First-principles data

Crystal; Case; Theory; Remark; Defect-induced increase in the s-electron population of the atom's sphere
non-crystalline InGaZnO4; "In atom (with a share of the trapped electrons; neighbours O at 2.15, 2.20, 2.35 and 2.37 Å; nearest metal Zn at 2.88 Å; 1.84 Å from the defect) at an O vacancy (charge 0; the missing O was bonded to 2 In and 1 Zn; nearest metals Zn at 1.7 Å, In at 1.8 Å, In at 2.2 Å, Zn at 2.7 Å and Zn at 3.1 Å)"; r2SCAN; a learned potential made the glass; 0.15